Within MACE-MPA-0 (machine-learned potential), CdZnSe2 in No. 160 is found to have a volume of 26.8 Å³ per atom.

Within DFT-PBEsol, Cs4As3Cl3 in No. 8 is found to have a volume of 40.1 Å³ per atom.